{"formula": "thermal ALD of ZrAl3 on Al-terminated D023-ZrAl3(110) from ZrI4, then AlH3(N(CH3)3)", "case": "doses: 10 Pa for 2 s then 100 Pa for 10 s, with 5 s purges", "xc": "a mean-field microkinetic model on rev-vdW-DF2 (worse than guessing on published processes)", "remark": "this model missed its lab check; some by-products' volatility is assumed; the cycles deposit an excess of the co-reactant's metal, off the film's composition; the co-reactant alone keeps depositing its own metal", "net growth per cycle of aluminum at a deposition temperature of 200 °C [atoms/nm²]": 1e+06, "net growth per cycle of zirconium at a deposition temperature of 200 °C [atoms/nm²]": 2.0}
{"formula": "thermal ALD of IrAl on Al/Ir-terminated IrAl(110) from Ir(acac)3, then Al(C2H5)3", "case": "doses: 10 Pa for 2 s then 100 Pa for 10 s, with 5 s purges, acac: acetylacetonate", "xc": "a mean-field microkinetic model on optB88-vdW//rev-vdW-DF2 (worse than guessing on published processes)", "remark": "this model missed its lab check; the model has no sink for the precursor's carbon, so any that stays limits growth; no growth of IrAl, with solid Al2O3 favoured; that may be false, as this functional puts deposition too far uphill", "net growth per cycle of aluminum at a deposition temperature of 300 °C [atoms/nm²]": 0.0068}
{"formula": "thermal ALD of CuAl2 on Al/Cu-terminated θ-CuAl2(101) from [Cu(iPr-amd)]2, then Al(C2H5)3", "case": "doses: 10 Pa for 2 s then 100 Pa for 10 s, with 5 s purges, iPr-amd: N,N'-diisopropylacetamidinate", "xc": "a mean-field microkinetic model on optB88-vdW//rev-vdW-DF2 (worse than guessing on published processes)", "remark": "this model missed its lab check; growth from the precursor alone may be false; the precursor already loosens a ligand as it lands; the model has no sink for the precursor's carbon, so any that stays limits growth; saturation is unsure, as dense layers rebuild the surface; growth, off the film's composition, with solid C favoured; the co-reactant alone keeps depositing its own metal", "net growth per cycle of aluminum at a deposition temperature of 200 °C [atoms/nm²]": 0.00, "net growth per cycle of copper at a deposition temperature of 200 °C [atoms/nm²]": 0.16}
{"formula": "thermal ALD of TiAl on Al-terminated γ-TiAl(110) from TiI4, then Al(CH3CH(CH2)CH3)3", "case": "doses: 10 Pa for 2 s then 100 Pa for 10 s, with 5 s purges", "xc": "a mean-field microkinetic model on optB88-vdW//rev-vdW-DF2 (worse than guessing on published processes)", "remark": "this model missed its lab check; saturation is unsure, as dense layers rebuild the surface; no growth of TiAl, with solid TiC favoured; that may be false, as this functional puts deposition too far uphill", "net growth per cycle of aluminum at a deposition temperature of 100 °C [atoms/nm²]": 0.00, "net growth per cycle of titanium at a deposition temperature of 100 °C [atoms/nm²]": 0.013}
{"formula": "thermal atomic layer deposition of CoAl from CoCl2(tmeda), Al(CH3)2Cl and H2 (pulsed in that order) on CoAl(110) terminated by both Al and Co", "case": "doses: 10 Pa for 2 s then 100 Pa for 10 s then 100 Pa for 10 s, with 5 s purges, tmeda: tetramethylethylenediamine", "xc": "a mean-field microkinetic model on optB88-vdW//rev-vdW-DF2 (worse than guessing on published processes)", "remark": "this model missed its lab check; the model has no sink for the precursor's carbon, so any that stays limits growth; self-limited growth", "net growth per cycle of aluminum at a deposition temperature of 400 °C [atoms/nm²]": 2.6, "net growth per cycle of cobalt at a deposition temperature of 400 °C [atoms/nm²]": 2.6}
{"formula": "Al3Ti growth by thermal ALD on the aluminum-terminated (110) surface of Al3Ti with TiCl4 as the first precursor and AlH3(N(CH3)3) as the second", "case": "doses: 10 Pa for 2 s then 100 Pa for 10 s, with 5 s purges", "xc": "a mean-field microkinetic model on r2SCAN+rVV10//rev-vdW-DF2 (worse than guessing on published processes)", "remark": "this model missed its lab check; some by-products' volatility is assumed; saturation is unsure, as dense layers rebuild the surface; the cycles deposit an excess of the co-reactant's metal; the amount may depend on the film's assumed reach; the co-reactant alone keeps depositing its own metal", "net growth per cycle of aluminum at a deposition temperature of 400 °C [atoms/nm²]": 360}
{"formula": "thermal ALD of NiAl on Al-terminated NiAl(100) from Ni(iPr-dad)2, then AlCl3, then H2", "case": "doses: 10 Pa for 2 s then 100 Pa for 10 s then 100 Pa for 10 s, with 5 s purges, iPr-dad: 1,4-diisopropyl-1,4-diazabutadiene", "xc": "a mean-field microkinetic model on rev-vdW-DF2 (worse than guessing on published processes)", "remark": "this model missed its lab check; the model has no sink for the precursor's carbon, so any that stays limits growth; no growth of NiAl, with solid AlN favoured; that may be false, as this functional puts deposition too far uphill", "net growth per cycle of aluminum at a deposition temperature of 300 °C [atoms/nm²]": 0.00, "net growth per cycle of nickel at a deposition temperature of 300 °C [atoms/nm²]": 0.00}
{"formula": "thermal ALD of Ni2Al3 on Al-terminated Ni2Al3(10-11) from Ni(EtCp)2, then Al(CH3)3, then H2", "case": "doses: 10 Pa for 2 s then 100 Pa for 10 s then 100 Pa for 10 s, with 5 s purges", "xc": "a mean-field microkinetic model on optB88-vdW//rev-vdW-DF2 (worse than guessing on published processes)", "remark": "this model missed its lab check; the model has no sink for the precursor's carbon, so any that stays limits growth; no growth of Ni2Al3, with solid C favoured; that may be false, as this functional puts deposition too far uphill; the amount may depend on the film's assumed reach", "net growth per cycle of aluminum at a deposition temperature of 100 °C [atoms/nm²]": 0.00, "net growth per cycle of nickel at a deposition temperature of 100 °C [atoms/nm²]": 0.0068}